Computed values

| crystal | case | method | remark | result |
|---|---|---|---|---|
| Ag_Al in NiAl(110) (Al/Ni-terminated, site depth 4.2 Å) | - | r2SCAN+rVV10 on rescaled rev-vdW-DF2 geometries | the same calculation in rev-vdW-DF2 missed its lab check on pure metals | E_sub (Ag replacing Al, solid Ag and Al as references) 1.91 eV |
| 4H-silicon carbide | Rh interstitial, net spin 1 μB at charge 0 and 0 μB at charge -1 | r²SCAN | this method missed its lab check | (0/-1) acceptor level above the valence band 1.34 eV; (0/-1) acceptor level below the conduction band 1.26 eV |